First-principles data

Formula & Case & Method & Remark & Stable charge with the Fermi level at the VBM of monolayer WS2 [e] & Stable charge with the Fermi level at the CBM of monolayer WS2 [e] \\
\hline
Cl-decorated V_S near the interface between amorphous HfO$_2$ and monolayer WS$_2$ & 1L-WS$_2$ side of interface 1, defect-interface separation 1.5 Å & HSE06+D3(BJ) & one site in one model; shallow levels aren't counted; includes a wider rearrangement of the stack; its depth differs with its charge & 1 & -3 \\